Calculated properties

Q: What does r²SCAN give for Y3Cu9Al2 in Immm?
A: The net magnetization is 0.00 μB/atom.